Calculated properties

## RhCoYSi2 [I-4m2]
r²SCAN results
interband ε2 (0.5 eV): 46
interband ε2 (0.75 eV): 45
interband ε2 (1 eV): 32
interband ε2 (1.25 eV): 23
interband ε2 (1.5 eV): 22
interband ε2 (2 eV): 13

## Sn3ZnAg12 [P4/mmm]
r²SCAN results
interband ε2 (0.5 eV): 81
interband ε2 (0.75 eV): 56
interband ε2 (1 eV): 36
interband ε2 (1.25 eV): 21
interband ε2 (1.5 eV): 14
interband ε2 (2 eV): 5.8

## Al4Pt3NiCa2 [P-4m2]
r²SCAN results
interband ε2 (0.5 eV): 105
interband ε2 (0.75 eV): 67
interband ε2 (1 eV): 39
interband ε2 (1.25 eV): 32
interband ε2 (1.5 eV): 22
interband ε2 (2 eV): 13

## WTa2Se6 [C2/m]
r2SCAN+rVV10 results
interband ε2 (0.5 eV): 26
interband ε2 (0.75 eV): 11
interband ε2 (1 eV): 9.0
interband ε2 (1.25 eV): 5.7
interband ε2 (1.5 eV): 5.6
interband ε2 (2 eV): 8.6